First-principles data

* OH adsorbed on the Rh(111) surface with 1.3 preadsorbed Cp ligands per nm², surface cell area 1.57 nm²: rev-vdW-DF2 (remark: this method missed its lab check on clean surfaces) formation energy (reference species: H2O(g), H2(g)) -0.03 eV
* SiH3SiH2 adsorbed on Mo(321) already carrying 10.8 F adatoms per square nanometre, surface cell area 1.11 nm²: optB88-vdW//rev-vdW-DF2 (remark: the same calculation in rev-vdW-DF2 missed its lab check on clean surfaces; an adsorbed state may be short-lived) formation energy (reference species: SiH4(g), H2(g)) -0.73 eV